DFT results

r²SCAN+rVV10 run on a 3-atom In cluster on Ta(110), unreacted with the surface (remark: this method missed its lab check) finished: energy of the heaped or upright form less the flat-lying form = 1.05 eV
r²SCAN + a Boltzmann size-effect model run on L12 ZrRh3, (111) surface orientation, in-plane transport direction orthogonal to [10-1], no grain boundaries, purely diffuse surface scattering (remark: not checked against measurements; its bulk resistivity comes from a calculation that missed its lab check) finished: film resistivity ρ at t = 5 nm, T = 295 K = 20.2 μΩ cm, film resistivity ρ at t = 10 nm, T = 295 K = 16.0 μΩ cm, film resistivity ρ at t = 20 nm, T = 295 K = 13.8 μΩ cm